When the (001) surface of BaCoRhGe2 (I-4m2) (ending in half a plane of Ba over Ge) is calculated with r²SCAN, the azimuthally averaged tensile surface stress is 0.9 N/m.
When migration of the phosphorus interstitial in BN (zinc-blende, 1- charge state) is calculated with r²SCAN (remark: The r2SCAN search in the smaller supercell gave a path whose top lies 0.3 eV above this path's highest saddle in that same cell; this method missed its lab check), the 3D migration barrier is 5.47 eV.
We ran r²SCAN on the (112) surface of YbNi2B2C (I4/mmm) (ending in B over YbNi2C) and found that its WF is 4.2 eV.
We ran r²SCAN on the CuNbO3 (010) surface (P21/c) (top layer 2 O, then O, from the bulk band edges) and found that its E_vac − E_CBM is 4.7 eV.
When the Ba3ZnO4 (10-11) surface (R-3c) (top layer a half layer of O, then Ba) is calculated with r²SCAN, the calculated surface electronic gap is 2.37 eV.
When selenium on a lattice site complexed with a hydrogen interstitial in diamond cubic Si (Fd-3m) is calculated with HSE06 (remark: shallow levels aren't counted), the max. stable charge state is 1 e and the lower limit of the stable charge-state range is 0 e.
When the SrCdGe (100) surface (Pnma) (top layer Sr, then Cd) is calculated with r²SCAN, the azimuthally averaged tensile surface stress is 0.8 N/m.
When a neutral O vacancy in Ag2Ti4O9 (C2/m) (site 4i at 0.48 0 0.14, O-rich) is calculated with r²SCAN, the defect formation energy is 3.6 eV.
We ran r²SCAN on the Pt2Si3 (10-10) surface (P63/mmc) (top layer a half layer of Si, then PtSi) and found that its specific surface energy is 1.1 J/m².
When the Bi2InCrO6 (001) surface (P21/c) (top layer BiO, then O, from the bulk band edges) is calculated with r2SCAN+U, the ionization energy is 4.4 eV.
We ran r²SCAN on ordered Hf0.5Zr0.5N (P63/mmc) and found that its DOS at the Fermi level (SOC included) is 0.06 per eV per atom and its cohesion energy calculated with SO coupling is 7.26 eV per atom.
We ran r2SCAN with HSE06 band edges on O on F's site in BaGaF5 (P212121) (site 4a at 0.02 0.86 0.0) and found that its 300 K emission peak width (FWHM) for capture of a CBM electron by the 0 charge state is 0.84 eV.
We ran r²SCAN on the ordered CuIn0.5Al0.5Se2 (110) surface (I-4) (top layer CuInSe2, then Se, from the bulk band edges) and found that its E_vac − E_CBM is 4.5 eV.
When a hydrogen interstitial in AgHg2AlTe4 (I-42m) (in the growth that favours it most) is calculated with r2SCAN+rVV10 with HSE06 band edges, the formation energy in the +1 charge state with the Fermi level at the valence band maximum is 0.98 eV and the formation energy in the -1 charge state with the Fermi level at the valence band maximum is 2.56 eV.
We ran HSE06 on substitutional silicon on the indium site complexed with substitutional tin on the indium site in c-In2O3 and found that its E_bind (energy cost of separating the pair) for (Si_In–Sn_In)⁺² from Si_In⁺¹ + Sn_In⁺¹ is -0.26 eV.
When a neutral vacant gallium site in BaGaGe (P63/mmc) (Ga-rich) is calculated with r²SCAN (remark: Another defect let the crystal relax to a form that is 3 meV per atom lower, so the crystal may be unstable, though in a metal so small a gain may come from the sampling of k-points), the unrelaxed defect formation energy is 1.30 eV.
We ran r2SCAN+rVV10 on TlPbPO4 (P21/m) and found that its mean atomic volume is 18 Å^3/atom.
When substitutional silicon on the aluminum site in wurtzite AlN (P63mc) is calculated with HSE06, the metastable (0/-1) level relative to the valence band maximum is 5.40 eV and the metastable (0/-1) level's depth below the conduction band minimum is 0.20 eV.
We ran r2SCAN with HSE06 band edges on substitutional oxygen on the arsenic site in ordered TiRhSb0.5As0.5 (Pm) (site 1a at 0.25 0 0.24) (remark: further charges may be stable) and found that its (0/-1) level relative to the valence band maximum is 0.34 eV, its (0/-1) level's depth below the conduction band minimum is 1.16 eV, its (-1/-2) level relative to the valence band maximum is 0.80 eV, its (-1/-2) level's depth below the conduction band minimum is 0.69 eV, its (-2/-3) level relative to the valence band maximum is 1.10 eV and its (-2/-3) level's depth below the conduction band minimum is 0.40 eV.
When the (001) surface of AgMg2GaSe4 (I-42m) (ending in half a plane of Mg over 2 Se) is calculated with r2SCAN+rVV10, the vertical relaxation of surface magnesium (negative towards the centre of the slab) is -2.17 Å.
When AgReO2F4 (P-421m) is calculated with HSE06, the calculated bandgap in the monolayer limit is 3.43 eV.
When the PuSbTe (001) surface (P4/nmm) (top layer Te, then Pu) is calculated with r2SCAN+rVV10, the azimuthally averaged tensile surface stress is 1.6 N/m.
We ran r2SCAN with HSE06 band edges on Hg vacancy in Cu2HgGeSe2S2 (C2) and found that its (0/-1) level relative to the valence band maximum is 0.02 eV, its (0/-1) level's depth below the conduction band minimum is 0.74 eV, its (-1/-2) level relative to the valence band maximum is 0.09 eV and its (-1/-2) level's depth below the conduction band minimum is 0.67 eV.
When a hydrogen interstitial in PbTi3O7 (P21/m) (in the growth that favours it most) is calculated with r2SCAN with HSE06 band edges (remark: further charges may be stable), the E_form (EF at midgap) is 0.41 eV.
We ran r²SCAN on the Mg2CdO3 (010) surface (Cc) (top layer MgCdO, then O) and found that its vertical relaxation of surface cadmium (negative towards the centre of the slab) is -0.14 Å, its vertical relaxation of surface magnesium (negative towards the centre of the slab) is -0.18 Å and its vertical relaxation of surface oxygen (negative towards the centre of the slab) is -0.06 Å.
We ran r²SCAN on the (0001) surface of LaCrGe3 (P63/mmc) (ending in LaGe3 over Cr and, on the other side, ending in Cr over LaGe3 and Cr) and found that its average surface energy is 1.05 J/m² and its mean surface stress (fxx + fyy)/2 (tension positive) is -0.1 N/m.
We ran r2SCAN+U on the ZnMo2O4 (110) surface (Fd-3m) (top layer a half layer of MoO2, then ZnMoO2, MoO2 and ZnMoO2) and found that its vertical relaxation of surface molybdenum (negative towards the centre of the slab) is 0.26 Å.
When the (10-11) surface of La2FeAlO6 (R-3) (ending in O over half a plane of Al and LaO, from the bulk band edges) is calculated with r2SCAN+U, the ionization energy is 6.3 eV.
We ran r2SCAN+rVV10 with HSE06 band edges on Ho on Pa's site in RbPaS3 (Pm-3m) (in the growth that favours it most) and found that its E_form (EF at midgap) is 0.19 eV.
When the Cu2AlBS4 (110) surface (I-4) (top layer CuBS2, then S, from the bulk band edges) is calculated with r²SCAN, the E_vac − E_CBM is 3.4 eV.
We ran r²SCAN on a disordered solid solution of Pd0.067Zn0.933S (F-43m) and found that its enthalpy of mixing is 26.7 meV atom⁻¹, its mixing enthalpy interaction parameter is 0.859 eV per shared site, its net spin magnetic moment per atom is 0.03 μB per atom, its mass density is 4.26 g/cm^3 and its relative volume deviation from Vegard's law is -0.2 %.
We ran r²SCAN on diffusion of germanium-site yttrium via germanium vacancies in GeO2 (rutile, 5- charge state) (remark: The guest and the vacancy have formal charges of one sign, so they may repel, and be kept together only by the definition; this method missed its lab check) and found that its E_mig (within the (1 1 0) plane) is 2.62 eV.